[r²SCAN] a-Ga2O3, Ga atom (bonded to 5 O; 2.64 Å from the defect) (the lower in shift of 2 such) at an O vacancy holding two H (charge +2; as one H on metal and a hydroxyl; the missing O was bonded to 3 Ga; nearest metals Ga at 1.7 Å, Ga at 2.1 Å, Ga at 2.9 Å, Ga at 3.3 Å and Ga at 3.4 Å) (remark: not checked against measurements; a learned potential made the glass; without the cell's charged background, about 0.2 eV higher per unit of positive charge; with the core hole its sign may differ): Ga 1s XPS binding energy shift (initial-state approximation) referenced to the mean of all Ga sites in the defect-free film = 0.23 eV, Ga 1s binding energy shift in the initial-state approximation, relative to the same atom without the defect = 0.16 eV
[r²SCAN] indium gallium oxide (amorphous, 1 In per 2 Ga), Ga atom (bonded to 4 O; 3.81 Å from the defect) at an O vacancy holding one H (charge -1; as H on metal; the missing O was bonded to 1 In and 3 Ga; nearest metals Ga at 1.4 Å, Ga at 2.0 Å, Ga at 2.3 Å, In at 3.1 Å and Ga at 3.3 Å) (remark: not checked against measurements; a learned potential made the glass; metals trap two of the electrons, and in HSE06 such forms are almost never as stable as charge +1; without the cell's charged background, about 0.2 eV higher per unit of positive charge; with the core hole its sign may differ): Ga 1s XPS binding energy shift (initial-state approximation) referenced to the mean of all Ga sites in the defect-free film = -0.19 eV, Ga 1s binding energy shift in the initial-state approximation, relative to the same atom without the defect = 0.04 eV
[r²SCAN] a-InGaZnO (In:Ga:Zn = 1:4:1), Ga atom (bonded to 4 O; 2.89 Å from the defect) at an O vacancy with one H 2.6 Å away (charge -1; as H on metal; the missing O was bonded to 1 In and 2 Ga; the metals nearest to the vacant site are Ga at 1.4 Å, In at 1.9 Å, Ga at 2.1 Å, Zn at 3.1 Å and Ga at 3.4 Å) (remark: not checked against measurements; a learned potential made the glass; metals trap two of the electrons, and in HSE06 such forms are almost never as stable as charge +1; without the cell's charged background, about 0.2 eV higher per unit of positive charge; with the core hole its sign may differ): Ga 1s XPS binding energy shift (initial-state approximation) referenced to the mean of all Ga sites in the defect-free film = -0.08 eV, Ga 1s binding energy shift in the initial-state approximation, relative to the same atom without the defect = -0.05 eV
[r²SCAN] gallium zinc oxide (amorphous, 1 Ga per 1 Zn), Ga atom (with a share of the trapped electrons; neighbours O at 1.87, 1.91 and 1.93 Å; nearest metal Ga at 2.49 Å; 2.54 Å from the defect) at interstitial H (charge -1; as a hydroxyl; nearest metals Ga at 2.5 Å, Zn at 2.6 Å, Zn at 2.8 Å, Zn at 2.8 Å and Ga at 3.1 Å) (remark: not checked against measurements; a learned potential made the glass; metals trap two of the electrons; includes a lasting rearrangement of the glass; without the cell's charged background, about 0.2 eV higher per unit of positive charge; with the core hole its sign may differ): Ga 1s XPS binding energy shift (initial-state approximation) referenced to the mean of all Ga sites in the defect-free film = -0.06 eV, Ga 1s binding energy shift in the initial-state approximation, relative to the same atom without the defect = 0.35 eV
[r²SCAN] gallium zinc oxide (amorphous, 2 Ga per 1 Zn), Ga atom (bonded to 4 O; 2.56 Å from the defect) at interstitial H (charge +1; as a hydroxyl; nearest metals Ga at 2.4 Å, Ga at 2.6 Å, Zn at 2.6 Å, Ga at 2.6 Å and Zn at 3.2 Å) (remark: not checked against measurements; a learned potential made the glass; without the cell's charged background, about 0.2 eV higher per unit of positive charge; with the core hole its sign may differ): Ga 1s XPS binding energy shift (initial-state approximation) referenced to the mean of all Ga sites in the defect-free film = -0.02 eV, Ga 1s binding energy shift in the initial-state approximation, relative to the same atom without the defect = 0.34 eV
[r²SCAN] indium gallium oxide (amorphous, 1 In per 5 Ga), Ga atom (bonded to 4 O; 3.22 Å from the defect) at an O vacancy (charge +2; the missing O was bonded to 1 In and 2 Ga; nearest metals Ga at 1.9 Å, In at 2.2 Å, Ga at 2.3 Å, Ga at 3.2 Å and Ga at 3.3 Å) (remark: not checked against measurements; a learned potential made the glass; without the cell's charged background, about 0.2 eV higher per unit of positive charge; with the core hole its sign may differ): Ga 1s XPS binding energy shift (initial-state approximation) referenced to the mean of all Ga sites in the defect-free film = 0.08 eV, Ga 1s binding energy shift in the initial-state approximation, relative to the same atom without the defect = -0.05 eV
[r²SCAN] a-InGaZnO (In:Ga:Zn = 2:1:1), Ga atom (bonded to 5 O; 2.72 Å from the defect) at an O vacancy with one H 2.1 Å away (charge -1; as H on metal; the missing O was bonded to 2 Ga and 1 Zn; the metals nearest to the vacant site are Ga at 1.6 Å, Zn at 1.9 Å, Ga at 1.9 Å, Ga at 2.7 Å and Zn at 3.4 Å) (remark: not checked against measurements; a learned potential made the glass; it may ionize in a larger cell; metals trap two of the electrons, and in HSE06 such forms are almost never as stable as charge +1; without the cell's charged background, about 0.2 eV higher per unit of positive charge; with the core hole its sign may differ): Ga 1s XPS binding energy shift (initial-state approximation) referenced to the mean of all Ga sites in the defect-free film = 0.01 eV, Ga 1s binding energy shift in the initial-state approximation, relative to the same atom without the defect = 0.46 eV